Task: estimate the DFT (LDA) result for ordered In0.5Al0.5P0.5As0.5 (R3m, #160).
Answer: cell parameter a 4.047 Å and unit-cell edge length c 19.95 Å

Q: What does DFT-PBEsol give for the (11-20) surface of CdZn4Se5 (R3m) (8.1 Å film)?
A: The conduction band minimum below the vacuum level is 3.98 eV.

Q: What does DFT-PBE give for the neutral Ti_Si defect in ordered TiSi0.5Ge0.5 (Pmmm, #47) (32-atom supercell)?
A: The electronic density of states near the Fermi level (within about 0.4 eV) is 0.768 states/eV per atom.

Task: estimate the DFT (r2SCAN) result for Pb6TeS2Se3 (Cm, #8).
Answer: mixing enthalpy with respect to Cm Pb2SSe and Cm Pb2TeSe 6.013 meV/atom

Task: estimate the PW91 result for the (110) surface of ordered In0.5Al0.5N (I-42d, #122) (film thickness 10.0 Å) (remark: doubtful: it includes the strain energy of another functional's geometry).
Answer: E_surf 1.77 J m-2

Q: What does hybrid DFT (HSE06) give for In2SeS (P3m1)?
A: The calculated band gap E_g is 1.32 eV.

Task: estimate the DFT-PBE result for the (100) surface of YCrO3 (Pnma) (11.2 Å film) (remark: not the ground state).
Answer: magnetic moment 0.60 μB per atom

Q: What does DFT-PBEsol give for the (001) surface of anatase HfO2 (film thickness 13.1 Å)?
A: The ⟨d_NN⟩ is 2.056 Å, the slab thickness d between the centres of the outermost atoms is 11.49 Å and the separation of the closest pair of atoms is 2.050 Å.

Q: What does DFT-PBE give for the (010) surface of ordered NbAs0.5P0.5 (Imm2, #44) (film thickness 3.4 Å)?
A: The ⟨d_NN⟩ is 2.450 Å, the slab thickness d between the centres of the outermost atoms is 4.822 Å and the separation of the closest pair of atoms is 2.411 Å.

Q: What does revPBE give for the (100) surface of HfNi2Si2 (I4/mmm, #139) (film thickness 3.8 Å)?
A: The electronic density of states near the Fermi level (within about 0.2 eV) is 0.569 states/eV per atom.

Q: What does MACE-MPA-0 (machine-learned potential) give for the (100) surface of ordered Sn0.5Si0.5O2 (I-4, #82) (film thickness 13.1 Å)?
A: The E_surf is 0.70 J m-2.

Q: What does DFT-PBE give for the (001) surface of NiAsSe (P2_13, #198) (film thickness 11.8 Å)?
A: The ⟨d_NN⟩ is 2.394 Å, the slab thickness d between the centres of the outermost atoms is 10.30 Å and the separation of the closest pair of atoms is 2.342 Å.

Task: estimate the optB88-vdW result for the neutral Ti_Zr defect in ZrTi2N3 (P-3m1, #164) (24-atom supercell).
Answer: electronic density of states near the Fermi level (within about 0.4 eV) 0.422 states/eV per atom

Task: estimate the HSE06@PBE result for a freestanding sheet of ZrSSe (P3m1, #156) (N = 3 layers).
Answer: calculated band gap E_g 1.54 eV
In the lab, ZrSSe (P-3m1) shows a band gap of 1.46 eV (single crystal, n-type, approximate).

Q: What does DFT-PBE give for the Zr_Sc defect (site 2 of 2) in ordered ScGa0.5Al0.5O3 (R3, #146) (1/8 substitution)?
A: The total spin magnetic moment of the cell is 1 μB and the largest local spin magnetic moment μ_spin is 0.259 μB.

Task: estimate the PET-OMat-S (machine-learned potential) result for the neutral Va_N defect in ScCu2N2Cl (P-6m2, #187) (pure-element reservoirs, 24-atom supercell).
Answer: formation enthalpy -1.29 eV